Computed values

1. PtCo4Mo [F-43m]: EAM (force field) volume 12.6 Å³ per atom
2. AuPdTi [Cmme], 2/2 SL: optPBE-vdW volume 16.5 Å³ per atom
3. Hf4GaGe [P4/nbm], 1 + 1 superlattice: GGA-PBEsol volume 19.1 Å³ per atom
4. ordered Ni3Si0.5Ge0.5 [R-3m], 2/2 SL: r²SCAN volume 10.7 Å³ per atom